Simulation summary

| Crystal | System | Theory | Remark | Result |
|---|---|---|---|---|
| single Fe atom on freestanding 1T-HfSe₂ monolayer with two Se vacancies at nearest sites on opposite faces | adatom at its adsorption site, supercell with 46 sheet atoms | HSE06+rVV10 on r²SCAN+rVV10 geometries | the spin state depends on the k-mesh | top filled electronic level, measured from the vacuum level on the side where the atom sits -5.00 eV; energy of the lowest unoccupied state referenced to the atom-side vacuum level -4.70 eV |
| one Ag atom on unsupported 1H-MoS₂ monolayer at 6% biaxial tensile strain with a closest pair of S vacancies split between the two faces | adatom at its adsorption site, supercell with 79 sheet atoms | HSE06+rVV10 on r²SCAN+rVV10 geometries | - | top filled electronic level, measured from the vacuum level on the side where the atom sits -5.95 eV; energy of the lowest unoccupied state referenced to the atom-side vacuum level -5.11 eV |
| lone Pd atom on free-standing trigonal-prismatic (1H) monolayer MoS₂ with two O replacing the stacked S pair of one column | adatom at its adsorption site, supercell with 81 sheet atoms | HSE06+rVV10 on r²SCAN+rVV10 geometries | - | top filled electronic level, measured from the vacuum level on the side where the atom sits -6.06 eV; energy of the lowest unoccupied state referenced to the atom-side vacuum level -4.18 eV |
| one Au atom on free-standing pristine monolayer 1T-PtSe2 | where it lands, in a periodic sheet of 48 atoms | HSE06+rVV10 on r²SCAN+rVV10 geometries | the spin state depends on the k-mesh | top filled electronic level, measured from the vacuum level on the side where the atom sits -5.33 eV; energy of the lowest unoccupied state referenced to the atom-side vacuum level -4.75 eV |
| one Hf atom on free-standing monolayer 1H-MoS2 with O in place of one S of the upper face | where it lands from above, in a periodic sheet of 81 atoms | r²SCAN+rVV10 | - | top filled electronic level, measured from the vacuum level on the side where the atom sits -4.47 eV; energy of the lowest unoccupied state referenced to the atom-side vacuum level -4.09 eV |
| single Ag atom on defective monolayer h-BN (free-standing, 4-atom vacancy: one N and its three first neighbours) | adatom at its adsorption site, supercell with 68 sheet atoms | HSE06+rVV10 on r²SCAN+rVV10 geometries | - | top filled electronic level, measured from the vacuum level on the side where the atom sits -6.49 eV; energy of the lowest unoccupied state referenced to the atom-side vacuum level -4.98 eV |
| one Mg atom on free-standing single-layer h-BN with a tetravacancy (one N and its three neighbours) having 6 H-terminated rim atoms, one H each | adatom at its adsorption site, supercell with 74 sheet atoms | r²SCAN+rVV10 | - | top filled electronic level, measured from the vacuum level on the side where the atom sits -4.94 eV; energy of the lowest unoccupied state referenced to the atom-side vacuum level -1.68 eV |
| free-standing monolayer 1H-MoTe2 with one Mo vacancy | in a periodic sheet of 62 atoms | HSE06+rVV10 on r²SCAN+rVV10 geometries | - | highest occupied level relative to vacuum -5.09 eV; energy of the lowest unoccupied state referenced to the vacuum level -4.28 eV |
| one Au atom on free-standing monolayer 1H-MoS2 with one S vacancy in the upper face, at 2% biaxial tension | where it lands from above, in a periodic sheet of 80 atoms | r²SCAN+rVV10 | - | top filled electronic level, measured from the vacuum level on the side where the atom sits -5.16 eV; energy of the lowest unoccupied state referenced to the atom-side vacuum level -4.89 eV |
| single Cd adatom on free-standing monolayer h-BN with an H-terminated six-atom ring vacancy (6 rim atoms, one H each) | adatom at its adsorption site, supercell with 72 sheet atoms | HSE06+rVV10 on r²SCAN+rVV10 geometries | - | top filled electronic level, measured from the vacuum level on the side where the atom sits -5.91 eV; energy of the lowest unoccupied state referenced to the atom-side vacuum level -1.31 eV |
| one Ir atom on free-standing pristine monolayer WSe₂ in the 1H phase, under 6% biaxial tension | adatom at its adsorption site, supercell with 81 sheet atoms | r²SCAN+rVV10 | - | top filled electronic level, measured from the vacuum level on the side where the atom sits -5.27 eV; energy of the lowest unoccupied state referenced to the atom-side vacuum level -4.84 eV |
| h-BN monolayer, free-standing, with a 21.8° tilt grain boundary of 5- and 7-membered rings with like-atom B-B bonds, and one Sn atom | relaxed adsorption geometry, approach from above, periodic sheet of 96 atoms | HSE06+rVV10 on r²SCAN+rVV10 geometries | the cell has a second, opposite boundary | top filled electronic level, measured from the vacuum level on the side where the atom sits -4.16 eV; energy of the lowest unoccupied state referenced to the atom-side vacuum level -2.36 eV |
| Cu on free-standing 1L h-BN with a V_B under +6% biaxial strain (tensile) | adatom at its adsorption site, supercell with 71 sheet atoms | HSE06+rVV10 on r²SCAN+rVV10 geometries | - | top filled electronic level, measured from the vacuum level on the side where the atom sits -6.66 eV; energy of the lowest unoccupied state referenced to the atom-side vacuum level -4.71 eV |
| one Co atom on a free-standing pristine HfSe₂ monolayer with the octahedral 1T structure | adatom at its adsorption site, supercell with 48 sheet atoms | r²SCAN+rVV10 | the spin state depends on the k-mesh | top filled electronic level, measured from the vacuum level on the side where the atom sits -4.95 eV; energy of the lowest unoccupied state referenced to the atom-side vacuum level -4.80 eV |
| one Pd atom on a substrate-free 1T-ZrS₂ single layer with an isolated S vacancy in the upper atomic plane of S | relaxed adsorption geometry, approach from above, periodic sheet of 47 atoms | HSE06+rVV10 on r²SCAN+rVV10 geometries | - | top filled electronic level, measured from the vacuum level on the side where the atom sits -6.56 eV; energy of the lowest unoccupied state referenced to the atom-side vacuum level -4.96 eV |
| one Pt atom on free-standing monolayer 1H-MoS2 with Nb in place of one Mo | where it lands, in a periodic sheet of 81 atoms | r²SCAN+rVV10 | - | top filled electronic level, measured from the vacuum level on the side where the atom sits -5.78 eV; energy of the lowest unoccupied state referenced to the atom-side vacuum level -5.53 eV |
| one Mn atom on free-standing monolayer 1H-WS2 with a vacancy of one W and all its six S neighbours | where it lands, in a periodic sheet of 74 atoms | r²SCAN+rVV10 | - | top filled electronic level, measured from the vacuum level on the side where the atom sits -5.61 eV; energy of the lowest unoccupied state referenced to the atom-side vacuum level -5.46 eV |
| one Zr atom on suspended single-layer 1H-WS₂ with two vertically aligned S vacancies, one per face | adatom at its adsorption site, supercell with 79 sheet atoms | r²SCAN+rVV10 | - | top filled electronic level, measured from the vacuum level on the side where the atom sits -5.21 eV; energy of the lowest unoccupied state referenced to the atom-side vacuum level -3.89 eV |
| lone Fe adatom on a suspended 1H-MoS₂ sheet, one layer thick, with a 21.8° tilt boundary of pentagons and heptagons with Mo-Mo bonds | adatom at its adsorption site, supercell with 120 sheet atoms | r²SCAN+rVV10 | the cell has a second, opposite boundary | top filled electronic level, measured from the vacuum level on the side where the atom sits -5.44 eV; energy of the lowest unoccupied state referenced to the atom-side vacuum level -5.25 eV |
| one K atom on a substrate-free 1T-PtS₂ single layer with an isolated S vacancy in the upper atomic plane of S | relaxed adsorption geometry, approach from above, periodic sheet of 47 atoms | r²SCAN+rVV10 | - | top filled electronic level, measured from the vacuum level on the side where the atom sits -4.61 eV; energy of the lowest unoccupied state referenced to the atom-side vacuum level -4.16 eV |
| Pd on free-standing 1L h-BN with a V_B under +6% biaxial strain (tensile) | adatom at its adsorption site, supercell with 71 sheet atoms | r²SCAN+rVV10 | - | top filled electronic level, measured from the vacuum level on the side where the atom sits -5.10 eV; energy of the lowest unoccupied state referenced to the atom-side vacuum level -4.62 eV |
| single Fe atom on freestanding 1T-PtSe₂ monolayer with two Se vacancies at nearest sites on opposite faces | adatom at its adsorption site, supercell with 46 sheet atoms | r²SCAN+rVV10 | - | top filled electronic level, measured from the vacuum level on the side where the atom sits -5.06 eV; energy of the lowest unoccupied state referenced to the atom-side vacuum level -4.55 eV |
| Au single atom on defective free-standing 1H-MoSe₂ monolayer with a four-atom vacancy (1 Mo + 3 neighbouring Se) cut from the upper side | relaxed adsorption geometry, approach from above, periodic sheet of 77 atoms | HSE06+rVV10 on r²SCAN+rVV10 geometries | - | top filled electronic level, measured from the vacuum level on the side where the atom sits -5.58 eV; energy of the lowest unoccupied state referenced to the atom-side vacuum level -4.66 eV |
| lone Mn atom on a substrate-free pristine GaS single layer | adatom at its adsorption site, supercell with 64 sheet atoms | HSE06+rVV10 on r²SCAN+rVV10 geometries | - | top filled electronic level, measured from the vacuum level on the side where the atom sits -3.85 eV; energy of the lowest unoccupied state referenced to the atom-side vacuum level -3.51 eV |